Computed values

Calculations on Zn(C2H5)* dissociation into Zn* and C2H5* on Mo(110) with RPBE//rev-vdW-DF2 yield an E_TS − E_IS, with the adsorbed reactant as initial state of 0.66 eV.
Calculations on CH2C(O)O* → CHC(O)O* + H* on Ru(10-15) with optB88-vdW//rev-vdW-DF2 (remark: the same calculation in rev-vdW-DF2 missed its lab check) yield an E_TS − E_IS, with the adsorbed reactant as initial state of 0.75 eV.
With optB88-vdW//rev-vdW-DF2, we obtain for cyclo[CCHCHCHCHCH]* → cyclo[CCCHCHCHCH]* + H* on Rh(111) (remark: the same calculation in rev-vdW-DF2 missed its lab check) an E_TS − E_IS, with the adsorbed reactant as initial state of 0.94 eV.